Computed values

ωB97X-D3(BJ) gives the gas-phase silylation Ru(Me-amd)2(CO)2 + SiH2Cl2 → Ru(Me-amd)(SiHCl2)(CO)2 + HMe-amd (HMe-amd: N,N'-dimethylacetamidine, Me-amd: N,N'-dimethylacetamidinate) a Ru-N distance (reacting bond in the first reactant) of 2.09 Å, a Ru-N Mayer bond order (reacting bond in the first reactant) of 1.02, a Hirshfeld charge on the Ru in the first reactant of 0.42 e, a H-Si distance (reacting bond in the second reactant) of 1.47 Å and a H-Si Mayer bond order (reacting bond in the second reactant) of 0.94.
ωB97X-D3(BJ) gives the gas-phase protolysis Ru(Me-amd)2(CO)2 + CH3OH → Ru(Me-amd)(CH3O)(CO)2 + HMe-amd (HMe-amd: N,N'-dimethylacetamidine, Me-amd: N,N'-dimethylacetamidinate) a Ru-N distance (reacting bond in the first reactant) of 2.09 Å, a Ru-N Mayer bond order (reacting bond in the first reactant) of 1.02, a Hirshfeld charge on the Ru in the first reactant of 0.42 e, a H-O distance (reacting bond in the second reactant) of 0.96 Å and a H-O Mayer bond order (reacting bond in the second reactant) of 0.98.